{"formula": "O30S20Si16Sn9", "sg": "C2", "case": "compare: mixture", "xc": "RPBE", "GGA-RPBE energy gap [eV]": 1.46}
{"formula": "Ta8TeTi", "sg": "P4/nmm", "case": "compare: mixture", "xc": "RPBE", "GGA-RPBE energy gap [eV]": 0.00}
{"formula": "Bi9Mg14PmSn", "sg": "P-1", "case": "compare: mixture", "xc": "RPBE", "remark": "4f levels left out", "GGA-RPBE energy gap [eV]": 0.00}
{"formula": "DyLi3S3", "sg": "Pm", "case": "compare: mixture", "xc": "RPBE", "remark": "4f levels left out", "GGA-RPBE energy gap [eV]": 2.20}